Computed values

DFT-r2SCAN gives LiMn3Te4 in P-43m a largest atomic moment of 4.36 μB, a magnetisation of 0.66 T, a size of the spin polarisation at Fermi level of 100 % and a lead of parallel spins over the best other order of 11 meV per magnetic atom.
DFT-r2SCAN predicts that Cr2O6VZr in R3 has a largest atomic moment of 2.39 μB, a magnetisation of 0.00 T and a lead of parallel spins over the best other order of -79 meV per magnetic atom.
DFT-HSE06 predicts that BIr2 in P4_2/mnm has a largest atomic moment of 0.30 μB and a magnetisation of 0.22 T.
DFT-r2SCAN gives CrO6Rh3 in Pc (remark: the magnetic order is undecided) a largest atomic moment of 2.39 μB, a magnetisation of 0.34 T and a lead of parallel spins over the best other order of 0.0 meV per magnetic atom.
DFT-r2SCAN predicts that AlCr2CuRh2S8 in Imm2 has a largest atomic moment of 2.66 μB, a magnetisation of 0.00 T and a lead of parallel spins over the best other order of -13 meV per magnetic atom.
DFT-r2SCAN predicts that Cr4Al in R-3m has a largest atomic moment of 2.48 μB, a magnetisation of 0.00 T and a lead of parallel spins over the best other order of -300 meV per magnetic atom.
In experiments on Fe2O3 (maghemite), the saturation magnetisation is 0.478 T (300 K). In experiments on Fe2O3 (α, corundum, R-3c), the ordered moment is 5 μB (for Fe, approximate, neutron diffraction). DFT-HSE06 gives iron sesquioxide in C2/m a largest atomic moment of 3.85 μB, a magnetisation of 0.00 T and a lead of parallel spins over the best other order of -241 meV per magnetic atom.
DFT-r2SCAN gives CNY3 in C2/m (remark: the magnetic order is undecided) a largest atomic moment of 0.02 μB, a magnetisation of 0.02 T and a size of the spin polarisation at Fermi level of 48 %.